DFT results

compound	case	method	remark	result
the gas-phase silylation Ru(Me-amd)2(CO)2 + SiH2Cl2 → Ru(Me-amd)(SiHCl2)(CO)2 + HMe-amd	HMe-amd: N,N'-dimethylacetamidine, Me-amd: N,N'-dimethylacetamidinate	ωB97X-D3(BJ)	-	H-N bond length in the second product (bond formed by the reaction) 1.00 Å; second-product Mayer bond order for the newly created H–N bond 0.97
surface reaction MoCl$_{4}$_ad → MoCl$_{3}$_ad + Cl_ad on Si-terminated Mo$_{3}$Si(110) in the presence of 5.9 coadsorbed I per nm²	surface cell area 1.35 nm²	RPBE//rev-vdW-DF2	-	E$_{TS}$ relative to the gas-phase reactant 1.91 eV
MgO	($\mathrm{Sc_{Mg}}$–$\mathrm{Li_{Mg}}$) defect complex, charge 0, atom: Li with 6 O at 2.09 to 2.24 Å, part of the defect	r2SCAN ΔSCF	such values missed their lab check, which had only other elements	Li 1s core-level shift with respect to Li_Mg in the -1 charge state 0.45 eV; initial-state contribution to the Li 1s core-level shift relative to substitutional Li on the Mg site in charge state -1 0.47 eV; core-hole screening contribution to the Li 1s binding-energy shift with respect to substitutional Li_Mg with charge -1 -0.02 eV
ZrO2/SiO2 on Si(001)	Zr atom (bonded to 1 H at 1.83 Å and 4 O at 1.97 to 2.18 Å; bonded to the added H; 1.1 Å into the amorphous SiO2 from the SiO2/ZrO2 interface nearest the channel's upper face) at interstitial H (charge -1; 2.7 Å into the amorphous SiO2 from the SiO2/ZrO2 interface nearest the channel's upper face) in a stack	r2SCAN ΔSCF on HSE06 geometries	atoms' shifts narrowly missed their lab check; one small model of the interface; a final state kept from drawing electrons into an empty level; without the defect, a final state kept from drawing electrons into an empty level	change in the same atom's Zr 3d binding energy on introducing the defect -0.88 eV
Hf(CH$_{3}$) adsorbate on the Hf/N-terminated HfN(100) facet	-	rev-vdW-DF2	this method missed its lab check	energy of formation from Hf(s), CH$_{4}$(g) and H$_{2}$(g) 1.59 eV
wz-BeO with a cation-site Mg concentration of 41.7%	fully relaxed, single Be$_{28}$Mg$_{20}$O$_{48}$ SQS	r2SCAN+rVV10	the same calculation in HSE06 missed its lab check	calculated E$_{g}$ (counting any defect levels) 5.49 eV
amorphous InGaZnO_x (In/Ga/Zn molar ratio 2/1/3)	Zn atom (with a share of the trapped electrons; neighbours O at 2.00, 2.02 and 2.03 Å; nearest metal In at 2.58 Å; 2.36 Å from the defect) at interstitial H (charge -1; as a hydroxyl; nearest metals Zn at 2.4 Å, Ga at 2.4 Å, Zn at 2.4 Å, Zn at 2.7 Å and Ga at 3.1 Å)	LAK on r2SCAN geometries	such values missed their lab check; a learned potential made the glass; it may ionize in a larger cell; metals trap two of the electrons, and in HSE06 such forms are almost never as stable as charge +1	⁶⁷Zn quadrupole coupling constant (C_Q) 31.4 MHz; quadrupole asymmetry parameter η 0.07
polar orthorhombic Hf$_{0.5}$Zr$_{0.5}$O$_{2}$(111) thin film (space group Pca2_1) with platinum (111) top and bottom electrodes shorted together	6 cation planes thick, ordered alloy, fcc Pt strained to fit the film, abrupt single-domain model, polarization counted from cubic fluorite, polarized from bottom to top, with one O vacancy just under cation plane 6 from the bottom (by its place in the cubic fluorite), on a site that is fourfold in the bulk, one per 45 Å², neutral cell, planes counted from the interface that the polarization points away from	r2SCAN+rVV10	not checked against measurements; an electrode reconstructed	defect-induced band-edge shift in cation plane 1 (referenced to E$_{F}$) -0.14 eV; defect-induced band-edge shift in cation plane 2 (referenced to E$_{F}$) -0.24 eV; defect-induced band-edge shift in cation plane 3 (referenced to E$_{F}$) -0.37 eV; defect-induced band-edge shift in cation plane 4 (referenced to E$_{F}$) -0.49 eV; defect-induced band-edge shift in cation plane 5 (referenced to E$_{F}$) -0.67 eV; defect-induced band-edge shift in cation plane 6 (referenced to E$_{F}$) -0.26 eV